First-principles data

* EuPaO4 (space group R-3m): r²SCAN effective density of states for holes at room temperature 7.3e+20 cm⁻³, valence-band separation Ev1 − Ev2 within the VBM spin channel 0.00 eV, energy separation between the spin-up and spin-down valence-band maxima 0.75 eV